DFT results

## largely disordered Ba3Al on amorphous HfSiO4 with 4.5 O/nm² between them
r2SCAN with HSE06 band edges results
remark: a learned potential made the glass; doubtful
p-type barrier height: 5.115 eV

## ErSb on InGaAs2(001)
DFT (r2SCAN) results
interfacial energy γ: -0.90 J m-2

## Ta₂Te₃(201̄) grown on La₂Si₂O₇(001)
r2SCAN+rVV10 results
remark: this method failed a lab check: work of separation
work of separation per unit area: 0.25 J m-2

## GaSb(100)/Mg₃Sb₂(101̄1) stack
r2SCAN+rVV10 with HSE06 band edges results
ΔEv (GaSb relative to Mg₃Sb₂): 0.20 eV
ΔEc (GaSb relative to Mg₃Sb₂): 0.30 eV

## P63mc AlN(10-10) on Pmn21 Cu2HgSiS4(110)
r2SCAN+rVV10 results
work of separation per unit area: 0.90 J m-2
shortest interatomic distance across the interface: 1.98 angstrom
interfacial dipole energy: -0.77 eV

## La(111) on top of MoO₂(100) (tugarinovite type)
r2SCAN+rVV10 results
equilibrium interface separation deq: 1.37 angstrom

## hexagonal CdSe(101̄0) grown on SiS₂(110)
r2SCAN+rVV10 results
work of separation per unit area: 0.15 J m-2
shortest interatomic distance across the interface: 3.21 angstrom
interfacial dipole energy: 0.22 eV

## a-AlTaO₄ on a Si₃Ge substrate
DFT (r2SCAN) results
remark: a learned potential made the glass; this method failed its lab check
volumetric mass density of the gate dielectric: 5.260 g/cm3
high-frequency dielectric constant of the insulator: 3.216